crystal  space group  system  theory  surface energy [J/m2]
RbIn4I5(100)  I4/m  10.9-Å-thick slab  PBEsol  0.1
MgZr2Sn  I4/mmm  (100) surface, 6.5 Å film  MACE-MPA-0 (machine-learned potential)  1.3
2H-BaNiO3  P63/mmc  (11-20) surface, 8.4 Å film  MACE-MPA-0+D3(BJ) (machine-learned potential)  1.3
MgScHf(100)  P4/nmm  11.1-Å-thick slab  PET-OMat-S (machine-learned potential)  1.2